First-principles data

Formula  Theory  Work per unit area to separate the interface into two free surfaces [J m⁻²]  Shortest film–substrate distance [Å]  Dipole-induced potential shift at the interface [eV]
Pnma Bi2S3(100) on F-43m ZnSe(110)  r2SCAN+rVV10  0.366  2.49  -0.713
KMgF3(100) [Pm-3m] on La2O3(0001) [P-3m1]  r2SCAN+rVV10  0.819  2.01  0.0197